DFT results

intermetallic Ti$_3$Nb$_2$Ru$_6$Al [Pmm2], Ta-on-Ti substitution (Ta$_{Ti}$) (next to 8 Ru), 1 in 6 by HSE06 hybrid DFT (remark: doubtful: the average over energy may be far from the value at the Fermi level itself, and can even change the other way) → density of states within about 0.4 eV of the Fermi level 0.323 states/eV per atom
Be$_3$CuSe$_2$Te$_2$ [C2] by vdW-DF-cx → density of states within about 0.4 eV of the Fermi level 0.464 states/eV per atom
intermetallic Pt$_4$Pd$_3$Al [I4/mmm], neutral vacant Pd site (Va$_{Pd}$) (next to 4 Al and 8 Pt), 32-atom cell, from the pure elements by HSE06 hybrid DFT (remark: doubtful: it includes the strain energy of another functional's geometry) → defect formation energy 1.06 eV
tungsten molybdenum nitride WMo$_5$N$_6$ [R32] by r2SCAN meta-GGA → lattice constant a 4.958 Å, lattice constant c 17.08 Å